First-principles data

Within r2SCAN+rVV10, a rock-salt CaTe(210) slab in #225 (terminated by a half layer of CaTe over CaTe) is found to have a Δz of surface Ca (positive away from the slab center) of -0.19 Å and a Δz of surface Te (positive away from the slab center) of 0.09 Å.
Within DFT-r2SCAN, a CeYbS3(100) slab in #63 (terminated by CeYbS3 over CeYbS3) is found to have a Δz of surface Ce (positive away from the slab center) of -0.38 Å and a Δz of surface Yb (positive away from the slab center) of -0.40 Å.
an ordered W0.25Mo0.75(20-1) slab in #12 (terminated by Mo over Mo, W, Mo, Mo, Mo, Mo, W and W) was studied in DFT-r2SCAN, where its Δz of surface Mo (positive away from the slab center) equals -0.19 Å.
Within DFT-r2SCAN, a baddeleyite-type TaON(100) slab (terminated by O over Ta) is found to have a Δz of surface O (positive away from the slab center) of -0.05 Å.